Computed values

[PW6B95-D3(BJ)//ωB97X-D3(BJ)] gaseous CuO(acac), acac: acetylacetonate (remark: the singlet is spin-contaminated, so the true gap may be twice this): ES − ET = 21.2 kJ mol⁻¹